Simulation summary

Q: What does B2GP-PLYP-D3(BJ)//ωB97X-D3(BJ) give for gaseous SnBrI3 (name: bromotriiodotin) (remark: not checked against measurements; probably a little low, as the bonds to iodine come out too short)?
A: The vertical electron affinity is 1.77 eV and the anion vertical detachment energy is 3.09 eV.

Task: estimate the PBEsol + Boltzmann transport with electron-phonon scattering result for 1T-rhodium ditelluride (remark: the same calculation in r2SCAN missed its lab check; without dispersion, so weakly bound layers or chains may lie too far apart).
Answer: phonon-limited resistivity at 295 K (along a) 23.3 μΩ cm, phonon-limited resistivity at 295 K (along c) 43.4 μΩ cm, phonon-limited resistivity at 295 K (from the conductivity's mean over directions) 27.6 μΩ cm and electron mean free path at 295 K, as ρλ over the phonon-limited resistivity 4.35 nm

Task: estimate the B2GP-PLYP-D3(BJ)//ωB97X-D3(BJ) result for gaseous RuCpH⁻ (doublet, anion of: (cyclopentadienyl)hydridoruthenium) (remark: a ground state's spin is unsure; spin-contaminated).
Answer: electronic energy of the quartet relative to the doublet 0.14 eV

Task: estimate the rev-vdW-DF2 result for the rearrangement of Ti(NH3)I* into Ti(NH2)(HI)* on the N/Ti termination of TiN(100) (remark: the barrier may be too low, as DFT didn't follow the whole path).
Answer: N-H distance in the transition state (breaking bond) 2.65 Å, I-H distance in the transition state (forming bond) 1.66 Å, magnitude of the transition state's imaginary frequency (rigid slab) 356 cm-1, net Bader charge on the adsorbate in the transition state 0.54 e and zero-point correction to the forward barrier -0.24 eV

Task: estimate the harmonic transition-state theory on rev-vdW-DF2 result for Rh(211): Rh(C2H4)2(acac)* -> Rh(C2H4)2* + acac* (acac: acetylacetonate) (remark: this method missed its lab check on barriers).
Answer: log10 of the forward rate constant in s⁻¹ (200 °C) 9.8, log10 of the forward rate constant in s⁻¹ (300 °C) 10.6, log10 of the forward rate constant in s⁻¹ (400 °C) 11.2 and log10 of the reaction probability per collision from the gas (300 °C) 0.0

Q: What does r2SCAN+rVV10 on rescaled PBEsol geometries give for the (401) surface of aluminum (Fm-3m) (unreconstructed (100) vicinal) (remark: not checked against measurements)?
A: The surface energy is 1.3 J/m2.
In the lab, Al (Fm-3m) shows a mean surface energy of 0.98 J/m² (solid-vapor surface).

Q: What does ωB97X-D3(BJ) give for gaseous MoCp2(OMe)⁻ (singlet, anion of: bis(cyclopentadienyl)(methoxo)molybdenum)?
A: The Hirshfeld charge on the Mo atom is 0.41 e, the Hirshfeld charge on each cyclopentadienyl ligand is -0.49 e and the Hirshfeld charge on the methoxo ligand is -0.43 e.

Task: estimate the harmonic transition-state theory on r2SCAN+rVV10//rev-vdW-DF2 result for cleavage of hydrogen from surface-bound CH3NH2, with CH3NH and H both staying adsorbed, on NbSi2(10-12) terminated by silicon (remark: the same calculation in rev-vdW-DF2 missed its lab check on barriers; the surface itself rearranges).
Answer: log10 of the forward rate constant in s⁻¹ (200 °C) 3.3, log10 of the forward rate constant in s⁻¹ (300 °C) 5.1 and log10 of the forward rate constant in s⁻¹ (400 °C) 6.3

Task: estimate the ωB97M-V//ωB97X-D3(BJ) result for the gas-phase dissociation BMe(OiPr)⁺ → B(OiPr) + CH3⁺ (remark: not checked against measurements).
Answer: dissociation energy at 0 K 6.72 eV

Q: What does LAK + defect scattering theory give for Ir substituting for Al (Ir_Al) in nickel monoaluminide (Pm-3m) (remark: not checked against measurements)?
A: The residual resistivity in the dilute limit is 10.4 μΩ cm per at.%.

Task: estimate the r2SCAN meta-GGA result for an O atom (bonded to 1 In and 2 Ga; to 1 In and 3 Ga without the defect; 2.58 Å from the defect) at an O vacancy holding two H (charge +2; as one H on metal and a hydroxyl; the missing O was bonded to 1 In and 2 Ga; nearest metals Ga at 1.8 Å, Ga at 1.9 Å, In at 2.4 Å, Ga at 3.4 Å and In at 3.8 Å) in non-crystalline In-Ga oxide of metal composition In:Ga = 1:1 (remark: not checked against measurements; a learned potential made the glass; without the cell's charged background, about 0.2 eV higher per unit of positive charge; with the core hole its sign may differ).
Answer: initial-state O 1s binding-energy shift (relative to its element's mean in the defect-free film) 0.58 eV and initial-state O 1s binding-energy shift (relative to the same atom without the defect) 0.30 eV

Q: What does r2SCAN + a Boltzmann size-effect model give for CsCl-type ruthenium aluminide ((110) surface orientation, [001] transport direction, no grain boundaries, purely diffuse surface scattering) (remark: not checked against measurements; its bulk resistivity comes from a calculation that missed its lab check)?
A: The square-wire resistivity at 295 K (5 nm wide) is 14.4 μΩ cm, the square-wire resistivity at 295 K (10 nm wide) is 10.5 μΩ cm and the square-wire resistivity at 295 K (20 nm wide) is 8.54 μΩ cm.